DFT results

ScCuSe2 (space group R-3m) / PBEsol / lowest zone-centre optic mode frequency (negative when imaginary) 57.84 cm^-1
SrMgZnGa2 (space group I-4m2), at 4 GPa / HISS (remark: without LO-TO splitting) / highest-frequency Γ mode without LO–TO splitting 268 cm^-1
Cd2HgZnSe3S (space group Pmm2) / HSE06 / calculated smallest direct gap 1.137 eV
CaZn2PBr3 (space group Pm) / HSE06 / calculated bandgap energy 2.7 eV
ZrPd2Au (space group I4/mmm) / r2SCAN+SOC / formation enthalpy -0.8 eV atom⁻¹
Sr3CaO4 (space group Pm-3m), -0.5% uniaxial strain along [001] / r2SCAN / cell volume per atom 16 Å3/atom
In2Al3As4Sb (space group R3m), on the lattice of In2Al3P4Sb / PBEsol / lowest zone-centre optic mode frequency (negative when imaginary) 27.90 cm^-1
Ga2B2AsBi3 (space group C2) / r2SCAN+SOC / formation enthalpy 0.4 eV atom⁻¹
ZnSbAs2 (space group Cm) / SG4 / calculated bandgap energy 0.0 eV
ZrTiPd (space group P4/nmm), -1.6% biaxial strain in the (001) plane / r2SCAN (remark: without LO-TO splitting) / highest-frequency Γ mode without LO–TO splitting 296 cm^-1
LaLuP2 (space group P4/mmm) / HSE12s / D(E) averaged from about 0.2 eV below to about 0.2 eV above EF 0.039 states/eV per atom / Hill shear modulus 58.50 GPa / Hill-averaged Young's modulus 142.2 GPa / elastic constant C11 156.9 GPa / elastic constant C12 65.16 GPa / elastic constant C13 28.32 GPa
CrFe2ScN (space group P4/mmm) / r2SCAN / mass density 6.139 g/cm³ / average nearest-neighbor distance 2.121 Å / cell parameter a 3.924 Å / c 3.911 Å / Cr-site bond length averaged over the 2 nearest neighbours 1.955 Å